Zr$_6$RhGa$_2$ [P$\bar{6}$2m] / DFT (r2SCAN) / mean imaginary dielectric constant ε₂ due to interband transitions at wavelengths of 800 to 2500 nm: 32
BaRh$_2$P$_2$ [I4/mmm] / DFT (r2SCAN) / mean imaginary dielectric constant ε₂ due to interband transitions at wavelengths of 800 to 2500 nm: 15
Sr$_2$Mg$_4$Sn$_3$Ge [P$\bar{4}$m2] / DFT (r2SCAN) / mean imaginary dielectric constant ε₂ due to interband transitions at wavelengths of 800 to 2500 nm: 8.0
Ni$_2$Rh [Immm] / DFT (r2SCAN) / mean imaginary dielectric constant ε₂ due to interband transitions at wavelengths of 800 to 2500 nm: 62
YNi$_6$P$_4$ [P$\bar{6}$m2] / DFT (r2SCAN) / mean imaginary dielectric constant ε₂ due to interband transitions at wavelengths of 800 to 2500 nm: 39
Sc$_5$Al$_2$Bi$_2$ [Cmce] / DFT (r2SCAN) / mean imaginary dielectric constant ε₂ due to interband transitions at wavelengths of 800 to 2500 nm: 31
MgAg$_6$Zn$_5$ [Cmmm] / DFT (r2SCAN) / mean imaginary dielectric constant ε₂ due to interband transitions at wavelengths of 800 to 2500 nm: 11
Fe$_4$ZnGaC$_2$ [P$\bar{6}$m2] / DFT (r2SCAN) / mean imaginary dielectric constant ε₂ due to interband transitions at wavelengths of 800 to 2500 nm: 26
LaRuSn3 [I4mm] / DFT (r2SCAN) / mean imaginary dielectric constant ε₂ due to interband transitions at wavelengths of 800 to 2500 nm: 28
Hf2ZnGe2 [C2/m] / DFT (r2SCAN) / mean imaginary dielectric constant ε₂ due to interband transitions at wavelengths of 800 to 2500 nm: 39
Zr$_4$Ga$_2$CN [P$\bar{3}$m1] / DFT (r2SCAN) / mean imaginary dielectric constant ε₂ due to interband transitions at wavelengths of 800 to 2500 nm: 28
RuPtGaAl [Pmmm] / DFT (r2SCAN) / mean imaginary dielectric constant ε₂ due to interband transitions at wavelengths of 800 to 2500 nm: 17